DFT results

We ran SevenNet-0 (machine-learned potential) on ordered AlTa₀.₅Nb₀.₅O₄ (Immm, #71) and found that its transverse speed of sound in a polycrystal is 4.166 km/s and its elastic Debye temperature is 628.9 K.